Computed values

r2SCAN+D4 gives As2Se3 (space group C2/m) a surface selenium vacancy formation energy of 0.97 eV.
r2SCAN+rVV10 gives CdI2-type hafnium diselenide (element: Se) a surface selenium vacancy formation energy of 4.07 eV.
r2SCAN+rVV10 gives Ca₂Y₂Se₅ (space group P-3m1) (element: Se) a surface selenium vacancy formation energy of 4.37 eV.